First-principles data

* tetragonal Al3 Ni2 Ta1 [P4/mmm, No. 123]: r²SCAN length of lattice vector a 2.862 angstrom, lattice parameter c 9.734 angstrom, crystallographic density D<sub>x</sub> 7.899 g/cm3, average nearest-neighbor distance 2.534 angstrom, closest atom–atom distance 2.466 angstrom
* monoclinic F4 K1 Mn1 [P2<sub>1</sub>/c, No. 14], (010) surface plane, film 11.5 angstroms in thickness: r²SCAN+rVV10 surface energy per unit area 0.5 J/m²
* OsTlO3 [R-3], (10-11) surface, 9.0 Å film: r²SCAN surface energy per unit area 0.4 J/m²
* Sr2CuNi3P4 [P-4m2], neutral Ni-on-P antisite (site 2 of 3), 30-atom cell: r²SCAN density of states within about 0.4 eV of the Fermi energy 0.502 states/eV per atom
* monoclinic S8 V5 [C2/m, No. 12], tantalum substitutional on vanadium (Ta<sub>V</sub>) (site 2 of 3), site fraction 1/10: r²SCAN+D3(BJ) (remark: doubtful: it includes the strain energy of another functional's geometry) energy of substitution -0.9 eV
* FeZn2 [Cmcm], (110) surface, 10.2 Å film: r²SCAN E<sub>vac</sub> − E<sub>F</sub> 4.4 eV
* L12 TaCo<sub>3</sub> [Pm-3m, No. 221], tin substitutional on tantalum (Sn<sub>Ta</sub>), site fraction 1/8: rev-vdW-DF2 (remark: doubtful: it includes the strain energy of another functional's geometry) energy of substitution 1.5 eV
* monoclinic Ca3 Mg1 Pd8 [Cm, No. 8]: r²SCAN length of lattice vector a 9.307 angstrom, unit-cell parameter b 5.374 angstrom, lattice parameter c 9.323 angstrom